Calculated properties

Compound & Space group & Theory & Remark & Energy relative to the composition-weighted average of FrRbSe$_{4}$ and FrRbS$_{4}$ in their C2/m forms [meV per atom] \\
\hline
FrRbSeS$_{3}$ & Cm, monoclinic & HSE & doubtful: it includes the strain energy of another functional's geometry & 12.05 \\